First-principles data

Compound; Case; Method; Remark; Result
a free-standing (101) film of 8 cation layers cut from polar orthorhombic (Pca21) ZrO2; polar axis c, with 1 × (O replaced by N on the positive face and H⁺ added on the negative face) per 37 Å² cell; HSE06 on r²SCAN+rVV10 geometries; "this method missed its lab check; sensitive to the arrangement of H; the k-mesh can miss a band edge"; "bulk-based ionization potential (IP) of the positive polar face 7.19 eV; bulk-based ionization potential (IP) of the negative polar face 6.64 eV"
freestanding Hf0.5Zr0.5O2 membrane with (-111) faces and 5 cation layers, derived from the monoclinic P21/c polymorph; alternating Hf/Zr layers, coverage of 4 HF per 44 Å² surface cell on each side; r²SCAN+rVV10; "the same calculation in HSE06 missed its lab check; sensitive to the arrangement of H; the k-mesh can miss a band edge"; "IP (bulk VBM, higher-vacuum-level side) 6.79 eV; bulk-referenced ionization potential on the side with the lower vacuum level 6.68 eV"
free-standing slab model of the (011) surface of polar orthorhombic Pmn2_1 HfO2 containing 2 cation layers; indexed with a = 3.4 Å, b = 5.1 Å, c = 3.8 Å, no adsorbates, positive and negative faces defined by the polarization of the unrelaxed slab; one-shot HSE06 on r²SCAN+rVV10 orbitals and geometries; "not checked against measurements; the film left that phase as it relaxed, and what it became depends on the search; the k-mesh can miss a band edge"; "ionization energy I at the face with positive polarization charge 7.53 eV; ionization potential of the negatively polarized surface 7.53 eV; electron affinity E_vac − EC on the side with positive bound polarization charge 1.95 eV; electron affinity of the negative polar surface 1.95 eV; calculated band gap (counting any surface states) 5.59 eV"